Calculated properties

* AbC AcB-stacked antiparallel bilayer PtS2, P⊥ = 4 GPa, sites bottom → top, anions uppercase: optB86b-vdW (remark: not checked against measurements) potential step (top vacuum minus bottom vacuum) 155.9 mV, interlayer shear mode of rigid layers 29.5 cm^-1, wavenumber of the rigid-layer breathing mode 49.9 cm^-1, electrostatic potential offset Δφ of the upper layer relative to the lower (averaged over atomic positions) 142.6 mV
* a bilayer of WSSe (Se-W-S from the bottom) on WSe2 midway between AbA BaB and AbA CbC stacking, sites lettered from the bottom, anions in capitals, strained to a common lattice: rev-vdW-DF2 (remark: not checked against measurements) potential step (top vacuum minus bottom vacuum) -708.0 mV
* a parallel bilayer of PtSe2 on HfSe2 midway between AbC AbC and AbC BcA stacking, sites lettered from the bottom, anions in capitals, strained to a common lattice: HSE06-D3(BJ) on r2SCAN+rVV10 geometries (remark: not checked against measurements) potential step (top vacuum minus bottom vacuum) -31.5 mV
* vdW bilayer of Ga2S3 with α-In2Se3-type layers stacked AcBbA BcCaB and their four-coordinate sides in contact, stacking notation starts at the bottom, capitals mark anions: optB86b-vdW (remark: not checked against measurements) potential step (top vacuum minus bottom vacuum) -11.5 mV, interlayer shear mode of rigid layers 15.7 cm^-1, wavenumber of the rigid-layer breathing mode 29.1 cm^-1, electrostatic potential offset Δφ of the upper layer relative to the lower (averaged over atomic positions) -12.2 mV
* parallel bilayer of HfS2 on H-MoTe2 in AbA BcA stacking, stacking notation starts at the bottom, capitals mark anions, common in-plane lattice imposed on the layers: rev-vdW-DF2 (remark: not checked against measurements; rough, as the gap is nearly or fully closed) potential step (top vacuum minus bottom vacuum) -289.8 mV, interlayer shear mode of rigid layers 16.4 cm^-1, wavenumber of the rigid-layer breathing mode 30.2 cm^-1
* AbA-BcB-stacked bilayer of Janus WSSe (S-W-Se, bottom to top) on MoSe2, stacking notation starts at the bottom, capitals mark anions, common in-plane lattice imposed on the layers: rev-vdW-DF2 (remark: not checked against measurements) potential step (top vacuum minus bottom vacuum) 591.6 mV, interlayer shear mode of rigid layers 18.0 cm^-1, wavenumber of the rigid-layer breathing mode 28.9 cm^-1
* bilayer of H-WSTe (S-W-Te from the bottom) on MoSe2 in AbA AcA stacking, stacking notation starts at the bottom, capitals mark anions, common in-plane lattice imposed on the layers: rev-vdW-DF2 (remark: not checked against measurements) potential step (top vacuum minus bottom vacuum) 1371.7 mV
* a parallel bilayer of WSi2N4 in AbBcBbA BcCaCcB stacking, sites lettered from the bottom, anions in capitals: r2SCAN+rVV10 (remark: not checked against measurements) potential step (top vacuum minus bottom vacuum) 133.6 mV, electrostatic potential offset Δφ of the upper layer relative to the lower (averaged over atomic positions) 130.3 mV, Δne transferred from the lower to the upper layer -2.70 ×10¹² cm⁻²